## trigonal Ge2V2Te5 (space group P-3m1)
HSE06 results
net magnetization: 0.45 μ_B/atom

## tetragonal Rb2Cr4O9 (space group P42/m)
PBE+U results
net magnetization: 0.53 μ_B/atom

## hexagonal Li2Fe3TeO8 (space group P63mc), (0001) in-plane biaxial strain of +2.25%
r2SCAN results
net magnetization: 1.00 μ_B/atom

## monoclinic Nb2TiVS8 (space group Cm)
r2SCAN results
net magnetization: 0.16 μ_B/atom